Compound & Space group & Case & experiment & Method & Remark & Result \\
\hline
Cs4HCl2Br & P2/m & - & - & PBEsol0 & - & calculated smallest direct gap 4.997 eV \\
Zr3Si4C7 & R3m & - & - & HSE & - & calculated smallest direct gap 1.529 eV; hole mass (harmonic mean over directions) 1.657 m_e \\
rock-salt CaO & Fm-3m & at 8 GPa & CaO (NaCl type, Fm-3m) at ambient pressure: smallest direct gap 6.88 eV (single crystal, 2 K, direct gap at X point) & HSE & - & calculated smallest direct gap 5.701 eV \\
Li5CuO2Te & P4/mmm & - & - & GW (G0W0 from HSE06) & - & calculated smallest direct gap 3.037 eV \\
W2S3Te & P3m1 & -1% uniaxial strain along [11-20] & - & vdW-DF2 & doubtful: the gap is so narrow that the bands may be crossed or inverted & calculated smallest direct gap 0.589 eV \\
In3ScO6 & R-3 & in the Y3ScO6 lattice & - & GW (G0W0 from HSE06) & - & calculated smallest direct gap 3.360 eV \\
RbCs2TeF & P4/mmm & - & - & HSE & - & calculated smallest direct gap 2.687 eV \\
RbNbO3 & P4mm & in the KNbO3 lattice & - & sX-LDA & - & calculated smallest direct gap 3.618 eV \\